First-principles data

Formula; Space group; Method; Result
Co2ZrSe3; P21/m; r2SCAN+rVV10; "density 5.81 g/cm^3; E_hull (compound itself excluded from the hull) 87 meV per atom; cohesive energy per atom 4.81 eV per atom; density of states at the Fermi level 0.28 per eV per atom"
SrMgPF; Pnma; r2SCAN; "density 3.20 g/cm^3; E_hull (compound itself excluded from the hull) 143 meV per atom; cohesive energy per atom 4.11 eV per atom"
GeRu2O5; P21/c; r2SCAN; "density 7.14 g/cm^3; E_hull (compound itself excluded from the hull) 84 meV per atom; cohesive energy per atom 5.10 eV per atom"
ZnCo2HfO6; C2/m; r2SCAN+U; "density 7.27 g/cm^3; E_hull (compound itself excluded from the hull) 127 meV per atom"